## Hf<sub>4</sub>FeCu<sub>3</sub> (P4/mmm)
SevenNet-0 (machine-learned potential) results
remark: without LO-TO splitting
highest zone-center phonon frequency: 154 cm⁻¹